First-principles data

Ca3PtNi8 (R-3m, rhombohedral), Ba substitutional on Ca (20-fold site), 1 in 9 by SOGGA -> density of states within about 0.4 eV of the Fermi energy 1.123 states/eV per atom, spin polarization around the Fermi energy -29.01 %, total spin moment ms of the cell 7.44 Bohr magnetons, largest single-site spin moment (m_max) 0.382 Bohr magnetons
Y2Ir3Ga (R-3m, rhombohedral), Ge substitutional on Ga, 1 in 4 by vdW-DF-cx -> density of states within about 0.4 eV of the Fermi energy 0.622 states/eV per atom
Pt3In2 (P6_3/mmc, hexagonal), Bi substitutional on Pt, 1 in 24 by HSE06 -> density of states within about 0.4 eV of the Fermi energy 0.217 states/eV per atom
Sr2PtZn3Ge4 (P-4m2, tetragonal), neutral Zn vacancy defect (5-fold site), 30-atom cell by PBEsol -> density of states within about 0.4 eV of the Fermi energy 0.382 states/eV per atom
MnAgIn2Se4 (I-42m, tetragonal), neutral In vacancy defect, 32-atom cell by PBEsol -> density of states within about 0.4 eV of the Fermi energy 0.185 states/eV per atom, spin polarization around the Fermi energy -50.44 %, total spin moment ms of the cell 19.24 Bohr magnetons, largest single-site spin moment (m_max) 4.131 Bohr magnetons
Pt2Al3 (P-3m1), Sc substituting for Pt, 1 in 18 by OFR2 -> density of states within about 0.4 eV of the Fermi energy 0.231 states/eV per atom
epsilon-Fe5Al8 by PBEsol -> density of states within about 0.4 eV of the Fermi energy 0.542 states/eV per atom, spin polarization around the Fermi energy -49.40 %, largest single-site spin moment (m_max) 1.794 Bohr magnetons
Ni3GeSe4 (I-42m, tetragonal), neutral Se interstitial, 32-atom cell by HSE06 (remark: doubtful: the cells may differ in a second way, such as a distortion that only some of them made, so their differences needn't come from the stated change) -> density of states within about 0.4 eV of the Fermi energy 0.368 states/eV per atom
FeNiGa2 (P4/mmm), Zn substituting for Ga, 1 in 16 by LDA -> density of states within about 0.4 eV of the Fermi energy 0.576 states/eV per atom
B2 NiMn by vdW-DF-cx -> density of states within about 0.4 eV of the Fermi energy 0.762 states/eV per atom, spin polarization around the Fermi energy -45.42 %, largest single-site spin moment (m_max) 3.563 Bohr magnetons
Ba2AuGa3Al4 (P-4m2, tetragonal), neutral antisite Al on the Ga sublattice (4-fold site), 30-atom cell by HISS -> density of states within about 0.4 eV of the Fermi energy 0.282 states/eV per atom
BaPd4B (Pnma, orthorhombic), Au substitutional on Pd (11-fold site), 1 in 16 by r2SCAN+SOC -> density of states within about 0.4 eV of the Fermi energy 0.297 states/eV per atom
V2NbMoTe8 (Pmm2, orthorhombic) by r2SCAN -> density of states within about 0.4 eV of the Fermi energy 0.408 states/eV per atom, spin polarization around the Fermi energy 10.78 %, largest single-site spin moment (m_max) 1.315 Bohr magnetons
ScAs (P63/mmc), Sn substituting for Sc, 1 in 16 by PBEsol -> density of states within about 0.4 eV of the Fermi energy 0.247 states/eV per atom
Co2AgCu (I4/mmm, tetragonal), Au substitutional on Cu, 1 in 9 by vdW-DF-cx -> density of states within about 0.4 eV of the Fermi energy 1.159 states/eV per atom, spin polarization around the Fermi energy -74.07 %, total spin moment ms of the cell 30.2 Bohr magnetons, largest single-site spin moment (m_max) 1.686 Bohr magnetons
Zr2Te (C2/m, monoclinic), neutral antisite Zr on the Te sublattice (site 2 of 2), 36-atom cell by r2SCAN -> density of states within about 0.4 eV of the Fermi energy 0.817 states/eV per atom